First-principles data

melt-quenched amorphous InGaZnO₄ (quench rate 3 K/ps), O atom (bonded to 2 In, 1 Ga and 1 Zn; 3.01 Å from the defect) at an O vacancy (charge 0; the missing O was bonded to 2 In and 1 Ga; nearest metals Ga at 1.6 Å, In at 1.8 Å, In at 2.4 Å, Ga at 3.3 Å and Zn at 3.4 Å)
functional: r²SCAN
remark: such values missed their lab check; a learned potential made the glass
¹⁷O quadrupolar coupling constant C_Q: -2.86 MHz
electric field gradient asymmetry parameter: 0.70